DFT results

CaTe3O8 [C2/c]; r²SCAN; rms vibrational amplitude of O in the a direction at 298 K: 0.095 Å; rms displacement of O along the b axis at 298 K: 0.086 Å; O c-axis RMS displacement at 298 K: 0.087 Å
Y3Au3Sb4 [I-43d]; HSE06+SOC; electrical conductivity per relaxation time σ/τ of the undoped material at 600 K: 0.0025 ×10¹⁸ per Ω m s; electrical conductivity per relaxation time σ/τ of the undoped material at 900 K: 0.074 ×10¹⁸ per Ω m s
ZnGeO3 [C2/c], at 600 K; r²SCAN; phonon thermal conductivity along the a axis: 2.1 W m-1 K-1; κ<sub>L</sub>,b: 1.9 W m-1 K-1; κ<sub>L</sub>,c: 2.6 W m-1 K-1
ZnPt<sub>3</sub>O<sub>6</sub> [Cmmm]; r2SCAN+SOC (remark: The undoped crystal's own electrons and holes change the coefficient by 10 μV/K or more up to 10¹⁹ per cm³ at 600 K and up to 10²⁰ at 900 K, and the second set's often at heavier doping and lower temperature too. Those values hang on the gap, and on giving electrons and holes the same relaxation time. r2SCAN usually makes a gap too narrow. HSE06 gives these bands a gap of 1.12 eV); S<sub>undoped</sub>(300 K): 544 μV K⁻¹; S<sub>undoped</sub>(600 K): 316 μV K⁻¹; S<sub>undoped</sub>(900 K): 223 μV K⁻¹
Ba<sub>3</sub>CaO<sub>4</sub> [Amm2], mobile electrons; r2SCAN+SOC; thermopower at 900 K for a doping level of 1e+18 cm⁻³: -658 μV K⁻¹; thermopower at 900 K for a doping level of 1e+19 cm⁻³: -461 μV K⁻¹; thermopower at 900 K for a doping level of 1e+20 cm⁻³: -273 μV K⁻¹; thermopower at 900 K for a doping level of 1e+21 cm⁻³: -125 μV K⁻¹
Sc<sub>2</sub>SnTe<sub>4</sub> [C2/m], 300 K; r2SCAN+rVV10; median mean free path Λ of thermal energy carriers: 16 nm; v<sub>median</sub> of heat-carrying phonons: 1.6 km s⁻¹; median relaxation time τ of the heat carriers: 9.8 ps
Mg<sub>4</sub>TiN<sub>4</sub> [P-1], mobile electrons; HSE06+SOC; thermopower at 900 K for a doping level of 1e+18 cm⁻³: -544 μV K⁻¹; thermopower at 900 K for a doping level of 1e+19 cm⁻³: -348 μV K⁻¹; thermopower at 900 K for a doping level of 1e+20 cm⁻³: -165 μV K⁻¹
CsPrHgSe<sub>3</sub> [Cmcm], 300 K; r2SCAN+rVV10; κ<sub>lat</sub>: 0.86 W m-1 K-1; isotopically pure κ<sub>ph</sub>: 0.87 W m-1 K-1; lattice thermal conductivity at a crystallite size of 100 nm: 0.70 W m-1 K-1; phononic thermal diffusivity: 0.70 mm²/s; volumetric heat capacity at constant volume: 1.24 MJ/(m³ K); heat-capacity-weighted mean anharmonic linewidth relative to frequency (%): 3.5